When Ga4As3N (P-43m) is calculated with RPBE, the alloy formation enthalpy from the F-43m parent compounds GaN and GaAs is 199 meV/atom.